First-principles data

r2SCAN's bands with HSE06's correction to the gap (without spin-orbit coupling) predicts that perovskite KMgH3 (temperature: 300, carriers: holes, doping: 19) has a calculated bandgap used in the calculation of 3.56 eV.